| Formula | Space group | System | Functional | Remark | Result |
|---|---|---|---|---|---|
| body-centered cubic Nb | - | - | rSCAN | - | electronic density of states near the Fermi level (within about 0.2 eV) 1.452 states/eV per atom; average v$_F$ 5.801 10⁵ m/s |
| FeRhAl$_2$ | Fm-3m | - | DFT-PBEsol | doubtful | electronic density of states near the Fermi level (within about 0.2 eV) 0.624 states/eV per atom |
| MgAu | R-3m | - | r2SCAN+rVV10 | - | electronic density of states near the Fermi level (within about 0.2 eV) 0.305 states/eV per atom; average v$_F$ 11.31 10⁵ m/s |
| CuFeP | P-62m | at p = 2 GPa | DFT-PBE | - | electronic density of states near the Fermi level (within about 0.2 eV) 0.513 states/eV per atom; DOS spin polarization near E$_F$ 8.85 %; maximum atom-resolved spin moment 1.894 μB |
| Al$_2$Cu | P-3m1 | (11-20) plane strained biaxially by +3% | revTPSS | - | electronic density of states near the Fermi level (within about 0.2 eV) 0.254 states/eV per atom; average v$_F$ 10.26 10⁵ m/s |
| TaMoS$_3$Se | P3m1 | (0001) plane strained biaxially by +1%, remaining dimensions unchanged | r2SCAN+D3(BJ) | - | electronic density of states near the Fermi level (within about 0.2 eV) 0.422 states/eV per atom |
| TiMoCSn | Pmm2 | at p = 3 GPa | DFT-PBEsol | - | electronic density of states near the Fermi level (within about 0.2 eV) 1.022 states/eV per atom |
| InBSb2 | R3m | - | LAK | - | electronic density of states near the Fermi level (within about 0.2 eV) 0.164 states/eV per atom |
| HfSi$_4$CGe$_4$ | R3m | at p = 2.5 GPa | rev-vdW-DF2 | - | electronic density of states near the Fermi level (within about 0.2 eV) 0.510 states/eV per atom |
| zinc-blende InBi | - | (110) plane strained biaxially by -2.4% | DFT-PBE | doubtful | electronic density of states near the Fermi level (within about 0.2 eV) 0.114 states/eV per atom |
| SnWS2Se2 | P2/m | - | DFT (LDA) | - | electronic density of states near the Fermi level (within about 0.2 eV) 0.408 states/eV per atom |
| MoNbSe$_4$ | P-6m2 | at p = 4 GPa | PBE+rVV10L | - | electronic density of states near the Fermi level (within about 0.2 eV) 0.439 states/eV per atom |
| NbMo$_2$Al$_6$ | C222 | - | DFT-PBEsol | - | electronic density of states near the Fermi level (within about 0.2 eV) 0.818 states/eV per atom |
| ordered W$_{0.25}$Mo$_{0.75}$ | Cmmm | -1.5% uniaxial deformation along [010] | DFT-PBE | - | electronic density of states near the Fermi level (within about 0.2 eV) 0.604 states/eV per atom; average v$_F$ 7.220 10⁵ m/s |
| TiTaW | Imma | -1.2% uniaxial deformation along [001] | DFT-PBE | - | electronic density of states near the Fermi level (within about 0.2 eV) 0.931 states/eV per atom |
| Mo$_6$RhPt | P4/mmm | - | DFT-PBEsol | - | electronic density of states near the Fermi level (within about 0.2 eV) 0.938 states/eV per atom |